Computed values

transition-state theory on r²SCAN+rVV10 run on bare W(110) slab, reaction [C2H6N]* + HfCl4 → Cl* + [C2H6N]HfCl3 at a full inhibitor layer of bis(dimethylamino)dimethylsilane (bound by SiMe2(NMe2)2 → SiC4H12N* + C2H6N*; 1.3 per nm²), surface cell area 1.48 nm², p = 10 Pa (remark: not checked against measurements; with estimated vibrations) finished: log10 of the forward prefactor in s⁻¹ at 250 °C, with the adsorbed state as the initial state = 11.3
r²SCAN+rVV10 run on a-HfO2 (6.7 OH/nm²), reaction O-H* + HfCl4 → O-HfCl3* + HCl at a full inhibitor layer of benzotriazole (bound by benzotriazole + OH* → C6H4N3* + H2O; 4.2 per nm²), less one molecule per cell,, simulation cell cross-section 1.19 nm² (remark: not checked against measurements; one patch of a glass that a learned potential made) finished: net reaction energy with reactants and products at infinite separation = -0.59 eV
transition-state theory on optB88-vdW//r²SCAN+rVV10 run on clean (100)-oriented TiN surface, Mo(CO)6 adsorbed on a full inhibitor layer of ethanol (bound by EtOH → C2H5O* + ½ H2; 6.7 per nm²), less one molecule per cell,, surface cell area 1.78 nm², p = 10 Pa (remark: not checked against measurements; with estimated vibrations) finished: log₁₀ of the equilibrium fractional surface coverage of the undissociated molecule at 250 °C, reactions excluded = -6.5
transition-state theory on optB88-vdW//r²SCAN+rVV10 run on bare Cu(111), tricarbonyl(trimethylenemethane)ruthenium adsorbed on a full inhibitor layer of butanoic acid (bound by nPrCOOH → C4H7O2* + ½ H2; 6.1 per nm²), less one molecule per cell,, 1.48 nm² cell, gas at 10 Pa (remark: not checked against measurements; with estimated vibrations) finished: log₁₀ of the equilibrium fractional surface coverage of the undissociated molecule at 250 °C, reactions excluded = -9.3
transition-state theory on HSE06-D3(BJ)//r²SCAN+rVV10 run on methyl-terminated amorphous SiO2 with residual OH (2.8 Si-CH3 and 1.4 OH per nm²), a model of SiOCH, HCl adsorbed on a full inhibitor layer of acetic acid (bound by AcOH + OH* → C2H3O2* + H2O; 0.7 per nm²), surface cell area 1.45 nm², p = 10 Pa (remark: r2SCAN+rVV10 missed its lab check on layers' densities and losses; one patch of a glass that a learned potential made; the slab may have a lower form) finished: log₁₀ of the equilibrium fractional surface coverage of the undissociated molecule at 250 °C, reactions excluded = -7.1
RPBE//r²SCAN+rVV10 run on bare Ru(10-10) slab, reaction MoCl5 → MoCl4* + Cl*, simulation cell cross-section 0.92 nm² (remark: r2SCAN+rVV10 missed its lab check on barriers; its electronic state is in doubt; r2SCAN+rVV10's magnetism here may be an artefact) finished: barrier height measured from the adsorbed state = 0.16 eV, apparent barrier (transition state vs. separated reactants) = -4.50 eV
transition-state theory on optB88-vdW//r²SCAN+rVV10 run on hydroxylated rutile SnO2 (110) slab with 4.7 terminal OH/nm² and 4.7 bridging OH/nm², tricarbonyl(trimethylenemethane)ruthenium adsorbed, surface cell area 1.29 nm², p = 10 Pa (remark: not checked against measurements; sensitive to the slab's thickness) finished: log₁₀ of the equilibrium fractional surface coverage of the undissociated molecule at 250 °C, reactions excluded = -7.7
r²SCAN+rVV10 run on disordered RuO2 on Ru(0001) with an OH density of 3.8 nm⁻² (ruthenium native-oxide model), reaction Ru(tmm)(CO)3 → Ru(tmm)(CO)2* + CO (Ru(tmm)(CO)3 = tricarbonyl(trimethylenemethane)ruthenium) at a full inhibitor layer of acetylacetone (enol) (bound by Hacac + OH* → C5H7O2* + H2O; 2.5 per nm²), simulation cell cross-section 1.57 nm² (remark: not checked against measurements; from a constrained structure, not a true saddle; its electronic state is in doubt; one patch of a glass that a learned potential made; the constraint may raise the top; the true top may be higher) finished: apparent barrier (transition state vs. separated reactants) = 0.47 eV, barrier height measured from the adsorbed state = 1.46 eV, change in transition-state energy due to the inhibitor (inhibited − uninhibited, most favorable site on each) = 0.15 eV